Computed values

crystal, symmetry, system, method, remark, isotropic hyperfine coupling constant of ⁶⁷Zn [MHz], ⁶⁷Zn anisotropic hyperfine constant b (A∥ = a + 2b) [MHz]
wurtzite zinc(II) oxide, P6₃mc, "Ag_Zn–S_O pair, charge 0, spin 1/2, about C3v symmetry, nucleus: Zn with 3 O at 1.95 to 1.96 Å and 1 S at 2.27 Å, 3.78 Å from the atom with the most spin, mean of 3 alike", DD-PBE0 on HSE06 geometries, the isotropic part lacks core polarization, -3.98, -0.68